DFT (r2SCAN) gives monoclinic Mg2Al2Po5 [C2] an enthalpy of formation of -0.51 eV atom⁻¹.
r2SCAN+rVV10 predicts that orthorhombic La7In3 [Immm] has an elongation of the equilibrium morphology of 1.02, a flatness of the equilibrium crystal habit of 1.049, a surface area fraction of the dominant form on the equilibrium crystal shape of 29 %, a mean specific surface energy of the Wulff polyhedron of 0.98 J/m², a 5 nm particle formation energy of -0.201 eV atom⁻¹ and a sphericity Ψ of the equilibrium particle shape of 0.95.
DFT (r2SCAN) gives cubic HfTaRe2 [Fm-3m] a volume per atom of 16.7 Å^3/atom.
DFT (r2SCAN) gives orthorhombic ZrCrSi (210) [Pnma] a work function of 4.34 eV.